DFT results

compound; symmetry; theory; mean distance from Ca to its nearest neighbour [Å]; mean distance from Ba to its nearest neighbour [Å]
BaCaNSbZn; P21/m; hybrid DFT (HSE06); 2.306; 2.804